DFT results

Gd2AgZn (space group P4/mmm), (110) surface, 10.1 Å film / DFT-r2SCAN / DOS near EF (about ±0.2 eV): 0.914 states/eV per atom / spin polarization near the Fermi level: 24.38 % / maximum site-projected spin moment: 7.040 μ_B
Rb₄MnBr₆ (space group R3̄c, No. 167) / DFT-r2SCAN / maximum site-projected spin moment: 4.641 μ_B